Simulation summary

Task: estimate the DFT-r2SCAN result for ScInAu2F6 (Fm-3m).
Answer: electronic DOS in a window of about ±0.2 eV centered on the Fermi energy 0.345 states/eV per atom